DFT results

r2SCAN predicts that WRe4C3 (space group P-6m2) has an E_f of -0.09 eV per atom.

r2SCAN predicts that W9Al (space group P4/mmm) has an E_f of 0.05 eV per atom.

r²SCAN+rVV10 predicts that Al1 Ba4 Cu4 Mn1 (space group P2_1/m, monoclinic) has an E_f of -0.05 eV per atom.

r2SCAN predicts that RbNaLiTlF6 (space group C2/c) has an E_f of -2.61 eV per atom.

r²SCAN+D4 gives TiP2O6F2 (space group P-3m1) an E_f of -2.82 eV per atom.

r²SCAN+rVV10 gives Mg6Cd2S7Cl2 (space group Immm) an E_f of -1.54 eV per atom.

r²SCAN+rVV10 predicts that Ba1 In1 K1 P2 (space group Pbcm, orthorhombic) has an E_f of -0.79 eV per atom.

revTPSS gives BaRuRhGe2 (space group I-4m2) an E_f of -0.61 eV per atom.

r²SCAN+rVV10 predicts that Hg1 In14 Se14 (space group R3, rhombohedral) has an E_f of -0.58 eV per atom.

r²SCAN+rVV10 predicts that Po1 Te5 Y4 (space group Cm, monoclinic) has an E_f of -1.63 eV per atom.

HSE06 gives Mo4 Nb7 O32 Re1 (space group P1, triclinic) an E_f of -2.32 eV per atom.

r²SCAN+U gives Cl48 Cu1 Pu8 Rb7 (space group P3, trigonal) an E_f of -1.76 eV per atom.

PBEsol predicts that K1 La1 Te4 Th2 (space group R-3m, rhombohedral) has an E_f of -1.24 eV per atom.

r2SCAN predicts that Ga5V4O16(PO4)·H2O (space group P1, triclinic) has an E_f of -2.17 eV per atom.

r2SCAN predicts that Bi1 Li1 Mo6 O24 Sc2 (space group P2_1, monoclinic) has an E_f of -2.23 eV per atom.

r2SCAN predicts that Hf3 O1 Zr1 (space group Cm, monoclinic) has an E_f of -1.14 eV per atom.

BEEF-vdW gives NaSr3SbO6 (space group R-3c) an E_f of -2.39 eV per atom.

r2SCAN predicts that BiInTe2 (space group Fd-3m) has an E_f of -0.29 eV per atom.

HSE06 predicts that Hf2 O10 Sn3 (space group Cmmm, orthorhombic) has an E_f of -2.45 eV per atom.

r2SCAN gives Hg2 Ir4 Sc3 (space group I4/mmm, tetragonal) an E_f of -0.61 eV per atom.

r²SCAN+rVV10 predicts that CsCdAl3Sn2Ge6Te4 (space group R-3m) has an E_f of -0.30 eV per atom.

HSE06 gives Cd16 Ga15 N16 O16 Sb1 (space group P1, triclinic) an E_f of -0.74 eV per atom.

r²SCAN+rVV10 gives Cu1 In5 Rh5 Zn1 (space group Pmn2_1, orthorhombic) (no spin) an E_f of -0.42 eV per atom.

r2SCAN gives Ba1 O12 W6 (space group I4/m, tetragonal) an E_f of -2.16 eV per atom.